Computed values

## orthorhombic yttrium ruthenium rhodium silicide (YRu<sub>2</sub>RhSi<sub>2</sub>) (Cmmm)
PET-OMat-S (machine-learned potential) results
E<sub>f</sub>: -0.78 eV per atom

## W2SSe3 (P21/m)
rev-vdW-DF2 results
E<sub>f</sub>: -0.65 eV per atom

## rhombohedral Fe<sub>2</sub>Co<sub>2</sub>Pt intermetallic (R3m)
AM05 results
remark: doubtful: it includes the strain energy of another functional's geometry
E<sub>f</sub>: 0.09 eV per atom

## trigonal tantalum tungsten molybdenum sulfide (TaW<sub>2</sub>MoS<sub>8</sub>) (P3m1)
LDA results
remark: doubtful: it includes the strain energy of another functional's geometry
E<sub>f</sub>: -1.07 eV per atom

## NbS<sub>2</sub>Se<sub>2</sub>W, atomically thin sheet
PBEsol results
E<sub>f</sub>: -0.85 eV per atom

## trigonal yttrium scandium aluminum nitride (YScAlN<sub>3</sub>) (P3m1)
PET-OMat-S+D3(BJ) (machine-learned potential) results
E<sub>f</sub>: -1.67 eV per atom

## rhombohedral Fe<sub>2</sub>IrNi<sub>2</sub> intermetallic (R-3m)
LDA results
remark: not the ground state; doubtful: it includes the strain energy of another functional's geometry
E<sub>f</sub>: 0.07 eV per atom

## trigonal chromium molybdenum nitride (CrMo<sub>7</sub>N<sub>8</sub>) (P3m1)
PBEsol results
remark: doubtful: it includes the strain energy of another functional's geometry
E<sub>f</sub>: -0.63 eV per atom